Relaxed structures from a DFT study of interstitial Be at the threading edge (a-type) dislocation in GaN (P63mc)

They can include metastable forms and reference structures, such as a clean host or a free molecule. Learned potentials proposed many of the starting structures, and made any amorphous part.

The defect in the dipole's cell (BeGa340N340), relaxed in r2SCAN:
681
Lattice="27.1054 0 -0.0001 1.511 27.6512 -0.0001 0 0 10.3674" pbc="T T T"
Ga 19.521 1.546 0.001
Ga 16.191 1.608 0
Ga 22.858 1.599 0
Ga 12.818 1.774 0.001
Ga 26.25 1.76 0.001
Ga 2.558 1.944 0.001
Ga 9.425 1.954 0.001
Ga 4.122 4.739 0.001
Ga 7.867 4.756 0.002
Ga 17.975 9.808 0
Ga 21.074 9.777 -0.001
Ga 14.909 9.937 0
Ga 24.163 9.852 0
Ga 27.196 10.039 0
Ga 11.895 10.127 0
Ga 16.488 12.68 0
Ga 13.497 12.89 -0.001
Ga 10.525 13.119 0
Ga 7.515 13.282 -0.001
Ga 12.07 15.858 0.001
Ga 2.905 15.969 0.001
Ga 9.043 16.011 0.002
Ga 5.972 16.052 0.001
Ga 13.662 18.605 0.003
Ga 1.307 18.684 0.002
Ga 10.606 18.747 0.004
Ga 4.394 18.796 0.003
Ga 7.506 18.816 0.003
Be 21.028 20.186 0.004
Ga 18.491 21.13 0.009
Ga 23.566 21.16 0.008
Ga 15.419 21.312 0.005
Ga 26.652 21.36 0.005
Ga 2.714 21.501 0.003
Ga 9.1 21.55 0.003
Ga 12.277 21.46 0.003
Ga 5.907 21.566 0.003
Ga 21.034 23.669 0.019
Ga 17.489 23.916 0.006
Ga 24.584 23.937 0.007
Ga 14.112 24.098 0.003
Ga 27.98 24.124 0.003
Ga 10.793 24.241 0.002
Ga 4.211 24.258 0.002
Ga 7.506 24.297 0.001
Ga 19.343 26.479 0.003
Ga 22.723 26.482 0.003
Ga 15.929 26.67 0.004
Ga 26.152 26.676 0.004
Ga 2.453 26.857 0.003
Ga 12.544 26.851 0.003
Ga 5.838 27.006 0.001
Ga 9.172 27.004 0.001
N 17.977 9.816 1.945
N 21.077 9.781 1.944
N 24.169 9.859 1.943
N 14.906 9.951 1.947
N 11.878 10.142 1.945
N 27.211 10.051 1.942
N 3.035 10.374 1.924
N 8.943 10.416 1.924
N 5.989 10.649 1.9
N 19.525 12.562 1.933
N 22.574 12.584 1.933
N 16.5 12.701 1.941
N 25.584 12.772 1.938
N 13.507 12.912 1.944
N 1.438 13.064 1.936
N 10.532 13.133 1.938
N 4.439 13.291 1.929
N 7.527 13.312 1.93
N 21.037 15.292 1.908
N 18.039 15.425 1.931
N 24.03 15.468 1.93
N 15.076 15.681 1.942
N 26.98 15.78 1.938
N 12.082 15.878 1.943
N 2.891 15.988 1.939
N 9.056 16.03 1.941
N 5.972 16.067 1.94
N 19.569 18.081 1.911
N 22.491 18.1 1.91
N 16.679 18.438 1.936
N 25.378 18.497 1.933
N 13.669 18.622 1.946
N 1.3 18.697 1.944
N 4.391 18.804 1.947
N 7.51 18.823 1.947
N 10.614 18.759 1.947
N 19.521 1.524 1.966
N 16.194 1.583 1.967
N 22.856 1.571 1.966
N 12.817 1.749 1.966
N 26.252 1.73 1.965
N 2.562 1.918 1.968
N 9.42 1.931 1.968
N 5.995 2.095 1.975
N 17.883 4.275 1.96
N 21.163 4.262 1.96
N 24.47 4.334 1.961
N 14.589 4.369 1.962
N 0.729 4.497 1.964
N 11.243 4.536 1.965
N 4.168 4.711 1.972
N 7.818 4.729 1.973
N 19.524 7.009 1.953
N 22.731 7.031 1.953
N 16.325 7.072 1.954
N 25.953 7.144 1.954
N 13.123 7.21 1.956
N 2.092 7.36 1.952
N 9.893 7.412 1.953
N 5.212 7.796 1.951
N 6.78 7.806 1.952
N 18.523 21.157 1.957
N 23.53 21.18 1.956
N 15.443 21.309 1.96
N 26.628 21.352 1.959
N 2.706 21.494 1.955
N 9.104 21.546 1.955
N 12.287 21.457 1.956
N 5.907 21.56 1.955
N 21.031 23.613 1.989
N 17.488 23.89 1.972
N 24.583 23.906 1.971
N 14.115 24.074 1.964
N 27.977 24.094 1.963
N 4.209 24.236 1.962
N 10.797 24.222 1.962
N 7.507 24.28 1.962
N 19.349 26.449 1.974
N 22.716 26.449 1.974
N 15.932 26.64 1.969
N 26.149 26.641 1.968
N 2.451 26.824 1.966
N 12.547 26.824 1.966
N 5.834 26.979 1.967
N 9.177 26.979 1.968
Ga 19.869 19.915 2.423
Ga 22.189 19.933 2.422
Ga 17.851 0.665 2.593
Ga 21.192 0.664 2.593
Ga 14.469 0.829 2.595
Ga 24.588 0.827 2.595
Ga 0.891 1.009 2.596
Ga 11.082 1.011 2.595
Ga 4.309 1.181 2.592
Ga 7.679 1.181 2.593
Ga 16.219 3.434 2.592
Ga 19.521 3.375 2.593
Ga 22.829 3.42 2.592
Ga 12.882 3.59 2.593
Ga 26.185 3.568 2.593
Ga 2.483 3.757 2.597
Ga 9.499 3.774 2.597
Ga 5.995 3.973 2.598
Ga 17.91 6.12 2.592
Ga 21.134 6.105 2.592
Ga 14.688 6.215 2.592
Ga 24.371 6.176 2.591
Ga 0.527 6.334 2.591
Ga 11.45 6.377 2.591
Ga 3.818 6.534 2.592
Ga 8.176 6.555 2.594
Ga 19.52 8.848 2.593
Ga 16.403 8.915 2.594
Ga 22.649 8.869 2.593
Ga 25.756 8.98 2.595
Ga 13.324 9.054 2.596
Ga 1.7 9.185 2.596
Ga 10.292 9.244 2.597
Ga 4.611 9.552 2.59
Ga 7.378 9.569 2.589
Ga 17.979 11.648 2.592
Ga 21.057 11.611 2.59
Ga 24.131 11.691 2.592
Ga 14.943 11.794 2.594
Ga 27.154 11.893 2.592
Ga 11.945 11.993 2.592
Ga 3.009 12.195 2.591
Ga 8.973 12.237 2.592
Ga 5.989 12.404 2.592
Ga 19.511 14.379 2.585
Ga 22.576 14.4 2.584
Ga 16.491 14.534 2.591
Ga 25.59 14.602 2.59
Ga 13.518 14.761 2.591
Ga 1.444 14.895 2.591
Ga 10.526 14.965 2.593
Ga 4.45 15.094 2.594
Ga 7.507 15.116 2.594
Ga 21.037 17.077 2.578
Ga 18.038 17.242 2.59
Ga 24.033 17.285 2.589
Ga 15.114 17.528 2.588
Ga 26.953 17.617 2.588
Ga 12.103 17.715 2.593
Ga 2.873 17.81 2.594
Ga 5.956 17.888 2.594
Ga 9.048 17.853 2.594
Ga 16.925 20.258 2.608
Ga 25.139 20.31 2.608
Ga 1.154 20.52 2.595
Ga 13.82 20.453 2.595
Ga 4.324 20.63 2.594
Ga 10.673 20.589 2.593
Ga 7.503 20.652 2.593
Ga 19.126 22.912 2.598
Ga 22.939 22.932 2.598
Ga 15.735 23.126 2.59
Ga 26.345 23.165 2.59
Ga 2.579 23.32 2.591
Ga 12.416 23.287 2.591
Ga 5.87 23.392 2.592
Ga 9.138 23.379 2.592
Ga 21.031 25.529 2.593
Ga 17.589 25.72 2.597
Ga 24.483 25.734 2.597
Ga 14.195 25.905 2.595
Ga 27.896 25.922 2.595
Ga 4.174 26.073 2.593
Ga 7.506 26.121 2.592
Ga 10.83 26.062 2.593
N 20.237 19.875 4.437
N 21.825 19.886 4.436
N 17.914 6.124 4.546
N 21.128 6.111 4.545
N 14.712 6.214 4.545
N 24.347 6.181 4.544
N 0.446 6.325 4.541
N 11.535 6.364 4.542
N 3.561 6.492 4.521
N 8.439 6.511 4.522
N 19.517 8.843 4.538
N 16.405 8.905 4.538
N 22.642 8.863 4.537
N 13.342 9.039 4.537
N 25.739 8.969 4.535
N 1.662 9.166 4.531
N 10.333 9.221 4.533
N 4.539 9.537 4.501
N 7.454 9.553 4.502
N 17.97 11.633 4.531
N 21.056 11.598 4.53
N 24.139 11.676 4.53
N 14.938 11.779 4.535
N 27.159 11.879 4.532
N 11.941 11.974 4.536
N 3.005 12.19 4.523
N 8.979 12.231 4.524
N 5.99 12.368 4.512
N 19.502 14.356 4.517
N 22.586 14.378 4.517
N 16.49 14.526 4.529
N 25.594 14.597 4.527
N 13.512 14.742 4.536
N 1.449 14.885 4.53
N 10.519 14.953 4.533
N 4.456 15.078 4.528
N 7.5 15.099 4.529
N 21.038 17.026 4.494
N 18.076 17.25 4.516
N 23.998 17.295 4.515
N 15.135 17.514 4.535
N 26.934 17.608 4.532
N 12.109 17.704 4.539
N 2.866 17.802 4.536
N 9.045 17.844 4.538
N 5.952 17.881 4.537
N 28.203 20.519 4.549
N 4.306 20.633 4.547
N 10.69 20.588 4.548
N 7.502 20.654 4.546
N 17.847 0.689 4.561
N 21.196 0.69 4.561
N 14.47 0.851 4.558
N 24.586 0.854 4.558
N 0.889 1.036 4.559
N 11.084 1.034 4.559
N 4.314 1.213 4.563
N 7.675 1.212 4.563
N 16.22 3.45 4.554
N 19.52 3.39 4.554
N 22.827 3.439 4.553
N 12.89 3.604 4.554
N 26.176 3.587 4.554
N 2.469 3.771 4.561
N 9.513 3.784 4.562
N 5.996 4.032 4.574
N 17.102 20.247 4.556
N 24.965 20.302 4.555
N 13.879 20.449 4.551
N 19.196 22.935 4.569
N 22.872 22.956 4.569
N 15.766 23.134 4.558
N 26.314 23.176 4.557
N 2.567 23.336 4.554
N 12.427 23.298 4.555
N 5.866 23.405 4.552
N 9.14 23.391 4.553
N 21.032 25.566 4.571
N 17.598 25.738 4.565
N 24.474 25.755 4.564
N 14.2 25.924 4.559
N 27.89 25.946 4.559
N 4.174 26.099 4.558
N 7.505 26.141 4.557
N 10.829 26.084 4.558
Ga 4.885 7.714 5.086
Ga 7.111 7.729 5.087
Ga 19.521 1.547 5.184
Ga 16.19 1.608 5.184
Ga 22.859 1.599 5.184
Ga 12.819 1.771 5.185
Ga 26.248 1.757 5.185
Ga 2.556 1.941 5.184
Ga 9.426 1.952 5.184
Ga 5.995 2.128 5.182
Ga 17.883 4.29 5.182
Ga 21.161 4.278 5.182
Ga 14.595 4.383 5.181
Ga 24.463 4.353 5.181
Ga 0.709 4.511 5.178
Ga 11.264 4.546 5.178
Ga 4.121 4.739 5.185
Ga 7.867 4.756 5.185
Ga 19.523 7.013 5.182
Ga 22.718 7.036 5.181
Ga 16.336 7.074 5.181
Ga 25.908 7.146 5.179
Ga 13.169 7.208 5.179
Ga 1.945 7.352 5.179
Ga 10.044 7.401 5.18
Ga 17.975 9.809 5.184
Ga 21.074 9.776 5.183
Ga 14.911 9.942 5.184
Ga 24.164 9.853 5.184
Ga 27.194 10.044 5.183
Ga 11.896 10.128 5.184
Ga 3.013 10.374 5.179
Ga 8.969 10.414 5.179
Ga 5.99 10.573 5.167
Ga 19.519 12.55 5.183
Ga 22.579 12.572 5.183
Ga 16.495 12.693 5.183
Ga 25.589 12.765 5.182
Ga 13.5 12.894 5.183
Ga 1.445 13.055 5.182
Ga 10.526 13.121 5.184
Ga 4.453 13.263 5.182
Ga 7.515 13.283 5.183
Ga 21.038 15.268 5.184
Ga 18.05 15.424 5.179
Ga 24.021 15.469 5.179
Ga 15.073 15.662 5.183
Ga 26.986 15.766 5.183
Ga 12.076 15.86 5.186
Ga 2.9 15.971 5.185
Ga 9.045 16.012 5.186
Ga 5.971 16.053 5.185
Ga 19.644 18.113 5.164
Ga 22.419 18.132 5.164
Ga 16.718 18.413 5.192
Ga 25.342 18.475 5.192
Ga 13.689 18.604 5.188
Ga 1.282 18.682 5.188
Ga 10.617 18.747 5.188
Ga 4.384 18.796 5.187
Ga 7.507 18.816 5.187
Ga 18.831 21.104 5.182
Ga 23.229 21.128 5.18
Ga 15.546 21.293 5.182
Ga 26.529 21.34 5.182
Ga 2.672 21.494 5.185
Ga 9.111 21.547 5.186
Ga 12.321 21.453 5.185
Ga 5.898 21.563 5.185
Ga 21.032 23.686 5.2
Ga 17.512 23.893 5.194
Ga 24.56 23.913 5.194
Ga 14.13 24.083 5.187
Ga 27.962 24.108 5.187
Ga 10.8 24.235 5.185
Ga 4.204 24.251 5.185
Ga 7.506 24.293 5.185
Ga 19.344 26.483 5.187
Ga 22.721 26.486 5.187
Ga 15.935 26.662 5.188
Ga 26.146 26.668 5.188
Ga 12.548 26.845 5.186
Ga 2.448 26.85 5.186
Ga 5.837 27.002 5.184
Ga 9.173 27 5.184
N 19.521 1.524 7.15
N 12.817 1.748 7.149
N 26.251 1.73 7.149
N 17.883 4.275 7.144
N 21.163 4.262 7.144
N 24.47 4.334 7.145
N 14.589 4.369 7.146
N 0.729 4.497 7.147
N 11.244 4.536 7.148
N 19.524 7.009 7.137
N 22.731 7.031 7.137
N 16.325 7.073 7.138
N 25.952 7.144 7.138
N 13.123 7.21 7.139
N 2.091 7.36 7.135
N 9.894 7.412 7.137
N 5.211 7.796 7.134
N 6.78 7.806 7.135
N 17.978 9.817 7.129
N 21.077 9.783 7.127
N 24.169 9.861 7.127
N 14.906 9.952 7.13
N 11.878 10.142 7.129
N 27.21 10.052 7.125
N 3.035 10.374 7.107
N 8.943 10.416 7.108
N 5.988 10.648 7.084
N 19.526 12.566 7.118
N 22.573 12.588 7.118
N 16.501 12.703 7.123
N 25.583 12.774 7.12
N 13.507 12.912 7.128
N 1.437 13.064 7.12
N 10.532 13.133 7.122
N 4.439 13.291 7.113
N 7.527 13.312 7.114
N 21.037 15.304 7.106
N 18.042 15.429 7.109
N 24.027 15.473 7.108
N 15.076 15.682 7.126
N 26.98 15.781 7.123
N 12.083 15.878 7.127
N 2.891 15.989 7.123
N 9.056 16.03 7.125
N 5.972 16.067 7.124
N 19.568 18.125 7.077
N 22.491 18.144 7.078
N 16.675 18.437 7.125
N 25.381 18.496 7.124
N 13.67 18.622 7.129
N 1.299 18.697 7.127
N 4.391 18.804 7.129
N 7.51 18.823 7.13
N 10.614 18.759 7.13
N 18.579 21.134 7.107
N 23.474 21.157 7.106
N 15.453 21.311 7.124
N 26.618 21.354 7.123
N 2.702 21.494 7.133
N 9.105 21.546 7.136
N 12.291 21.457 7.134
N 5.906 21.56 7.136
N 14.117 24.072 7.147
N 27.976 24.092 7.146
N 4.209 24.235 7.145
N 10.797 24.222 7.145
N 7.507 24.28 7.145
N 2.45 26.824 7.149
N 12.547 26.823 7.149
N 16.194 1.583 7.151
N 22.856 1.57 7.151
N 2.562 1.917 7.151
N 9.42 1.931 7.152
N 5.995 2.095 7.158
N 4.168 4.711 7.156
N 7.818 4.729 7.157
N 21.031 23.618 7.18
N 17.493 23.879 7.158
N 24.579 23.896 7.157
N 19.35 26.449 7.159
N 22.715 26.45 7.159
N 15.934 26.638 7.152
N 26.148 26.639 7.151
N 5.834 26.979 7.151
N 9.177 26.978 7.151
Ga 21.036 17.11 7.74
Ga 17.851 0.664 7.777
Ga 21.192 0.663 7.777
Ga 14.47 0.828 7.778
Ga 24.587 0.826 7.778
Ga 0.891 1.009 7.779
Ga 11.082 1.011 7.778
Ga 4.309 1.18 7.776
Ga 7.679 1.181 7.776
Ga 16.219 3.434 7.776
Ga 19.521 3.375 7.776
Ga 22.829 3.419 7.776
Ga 12.882 3.589 7.777
Ga 26.184 3.568 7.777
Ga 2.483 3.757 7.781
Ga 9.499 3.774 7.781
Ga 5.995 3.973 7.781
Ga 17.91 6.12 7.776
Ga 21.134 6.105 7.776
Ga 14.688 6.215 7.776
Ga 24.371 6.176 7.775
Ga 0.527 6.334 7.774
Ga 11.45 6.377 7.775
Ga 3.818 6.534 7.776
Ga 8.176 6.555 7.777
Ga 19.52 8.849 7.777
Ga 16.403 8.915 7.778
Ga 22.648 8.87 7.777
Ga 25.755 8.981 7.778
Ga 13.324 9.054 7.779
Ga 1.7 9.185 7.779
Ga 10.292 9.244 7.78
Ga 4.611 9.552 7.773
Ga 7.378 9.569 7.773
Ga 21.057 11.612 7.774
Ga 17.979 11.65 7.775
Ga 24.131 11.693 7.775
Ga 14.944 11.795 7.776
Ga 27.153 11.893 7.774
Ga 11.945 11.993 7.776
Ga 3.009 12.195 7.775
Ga 8.973 12.237 7.776
Ga 5.989 12.404 7.775
Ga 19.51 14.384 7.771
Ga 22.576 14.406 7.77
Ga 16.494 14.536 7.772
Ga 25.587 14.605 7.77
Ga 13.518 14.761 7.775
Ga 1.444 14.895 7.775
Ga 10.526 14.965 7.776
Ga 4.45 15.095 7.778
Ga 7.507 15.116 7.778
Ga 18.05 17.251 7.758
Ga 24.021 17.293 7.758
Ga 15.113 17.528 7.777
Ga 26.954 17.616 7.777
Ga 12.102 17.715 7.776
Ga 2.873 17.811 7.777
Ga 5.956 17.888 7.777
Ga 9.047 17.853 7.777
Ga 19.891 19.928 7.778
Ga 22.166 19.947 7.777
Ga 16.936 20.266 7.76
Ga 25.127 20.318 7.759
Ga 1.15 20.522 7.768
Ga 13.824 20.455 7.768
Ga 4.323 20.631 7.773
Ga 10.674 20.59 7.773
Ga 7.503 20.652 7.774
Ga 19.132 22.893 7.788
Ga 22.933 22.913 7.787
Ga 15.735 23.123 7.773
Ga 26.345 23.162 7.774
Ga 2.579 23.319 7.773
Ga 12.416 23.286 7.773
Ga 5.87 23.392 7.774
Ga 9.138 23.379 7.774
Ga 21.031 25.524 7.777
Ga 17.591 25.715 7.776
Ga 24.481 25.728 7.776
Ga 14.195 25.904 7.776
Ga 27.896 25.921 7.776
Ga 4.174 26.073 7.775
Ga 7.506 26.121 7.775
Ga 10.831 26.062 7.775
N 17.848 0.685 9.745
N 21.194 0.687 9.745
N 14.469 0.856 9.741
N 24.588 0.859 9.741
N 0.891 1.041 9.742
N 11.082 1.038 9.742
N 4.314 1.216 9.746
N 7.674 1.214 9.746
N 16.22 3.449 9.738
N 19.52 3.389 9.738
N 22.826 3.438 9.737
N 12.89 3.606 9.738
N 26.176 3.589 9.737
N 2.47 3.773 9.744
N 9.512 3.786 9.745
N 17.914 6.123 9.729
N 21.127 6.111 9.729
N 14.713 6.214 9.728
N 24.346 6.181 9.728
N 0.446 6.325 9.724
N 11.535 6.364 9.725
N 3.561 6.492 9.704
N 8.439 6.512 9.705
N 19.517 8.842 9.721
N 16.405 8.904 9.722
N 22.642 8.863 9.72
N 13.34 9.036 9.721
N 25.739 8.968 9.718
N 1.664 9.163 9.714
N 10.333 9.22 9.717
N 4.54 9.536 9.685
N 7.454 9.552 9.686
N 17.97 11.633 9.715
N 21.056 11.599 9.713
N 24.138 11.675 9.714
N 14.931 11.771 9.718
N 27.165 11.871 9.714
N 11.939 11.971 9.719
N 3.008 12.187 9.706
N 8.978 12.229 9.708
N 5.991 12.366 9.695
N 19.5 14.361 9.703
N 22.588 14.383 9.703
N 16.469 14.504 9.71
N 25.615 14.575 9.708
N 13.502 14.736 9.719
N 1.459 14.879 9.713
N 10.515 14.95 9.717
N 4.461 15.075 9.711
N 7.5 15.097 9.712
N 21.038 17.068 9.67
N 18.004 17.198 9.687
N 24.07 17.242 9.687
N 15.098 17.504 9.72
N 26.97 17.598 9.717
N 12.091 17.699 9.722
N 2.883 17.798 9.719
N 9.04 17.841 9.721
N 5.957 17.879 9.72
N 19.669 19.831 9.747
N 22.393 19.856 9.746
N 16.869 20.262 9.712
N 25.196 20.319 9.711
N 1.175 20.521 9.724
N 13.799 20.45 9.726
N 4.33 20.633 9.727
N 10.664 20.588 9.728
N 7.501 20.654 9.728
N 15.736 23.146 9.745
N 26.345 23.19 9.744
N 2.58 23.342 9.738
N 12.414 23.303 9.738
N 5.869 23.408 9.736
N 9.136 23.393 9.736
N 17.589 25.751 9.744
N 24.483 25.769 9.743
N 14.193 25.935 9.741
N 27.898 25.958 9.741
N 4.178 26.104 9.741
N 7.505 26.145 9.74
N 10.826 26.089 9.741
N 5.996 4.034 9.757
N 19.139 22.918 9.76
N 22.929 22.944 9.759
N 21.032 25.548 9.757
Ga 4.885 7.713 10.27
Ga 7.111 7.729 10.271
Ga 5.995 2.13 10.365
Ga 17.884 4.289 10.366
Ga 21.161 4.278 10.366
Ga 14.595 4.383 10.364
Ga 24.463 4.353 10.364
Ga 0.71 4.512 10.362
Ga 11.264 4.546 10.362
Ga 19.523 7.013 10.365
Ga 22.718 7.036 10.364
Ga 16.336 7.074 10.365
Ga 25.908 7.146 10.363
Ga 13.168 7.206 10.363
Ga 1.946 7.351 10.363
Ga 10.043 7.4 10.364
Ga 3.014 10.372 10.362
Ga 8.969 10.413 10.363
Ga 5.991 10.572 10.351
Ga 19.52 12.552 10.366
Ga 22.578 12.573 10.365
Ga 25.597 12.752 10.366
Ga 1.448 13.051 10.365
Ga 4.454 13.261 10.366
Ga 21.038 15.285 10.352
Ga 18.022 15.396 10.365
Ga 24.05 15.441 10.365
Ga 15.062 15.656 10.365
Ga 26.997 15.759 10.364
Ga 19.55 18.035 10.36
Ga 22.512 18.057 10.359
Ga 16.673 18.415 10.359
Ga 25.386 18.478 10.358
